First-principles data

Task: estimate the HISS result for In3AlAs3Sb (Pm).
Answer: calculated widest gap near the Fermi level 0.888 eV and calculated gap between filled and empty levels 0.888 eV

Task: estimate the mBEEF result for Pb3SnSeTe3 (P4mm).
Answer: calculated widest gap near the Fermi level 0.277 eV and calculated gap between filled and empty levels 0.277 eV

Q: What does HSE06 give for Sr2SnS3Se (Ama2)?
A: The calculated widest gap near the Fermi level is 3.216 eV and the calculated gap between filled and empty levels is 3.216 eV.

Q: What does HISS give for the cesium bismuth oxide CsBiO2 (C2/c)?
A: The calculated widest gap near the Fermi level is 3.849 eV and the calculated gap between filled and empty levels is 3.849 eV.